Crystal & Space group & Functional & Remark & Magnetic moment [μ_B/atom] \\
\hline
cubic double perovskite BiNaRb2F6 & - & r²SCAN & - & 0.00 \\
GaCdSm & P-62m, #189 & r²SCAN & 4f moments left out & 0.00 \\
scheelite-type BaWO4 & I41/a & r²SCAN & - & 0.00 \\
double perovskite UZnSr2O6 & - & r²SCAN & - & 0.00 \\
BiNbTi2 & P4_2/mmc, #131 & LDA & - & 0.00 \\
Zr4C3 & C2/m & r²SCAN & - & 0.00 \\
BiTmO3 & R3c, #161 & r²SCAN & 4f moments left out & 0.00 \\
Ti3O3N2 & Cmcm, #63 & HSE06+D3 & - & 0.00 \\
calcium gadolinium aluminate & Aem2, #39 & r²SCAN & - & 0.00 \\
CoBaF6 & R-3m, #166 & r2SCAN+U & - & 0.00 \\
La4O4TeS2 & Amm2, #38 & r²SCAN & - & 0.00 \\
Mn2PrSr3O8 & Amm2, #38 & r²SCAN & 4f moments left out; the magnetic order is undecided & 0.50 \\
niobium monosulfide & P-6m2, #187 & r²SCAN & - & 0.00 \\
Sc3CuSi2 & Pnma & r2SCAN+rVV10 & - & 0.00 \\
ZrMgSc & I4/mmm, #139 & r²SCAN & - & 0.00 \\
TaHf4N4 & I4/m, #87 & r2SCAN+rVV10 & - & 0.00 \\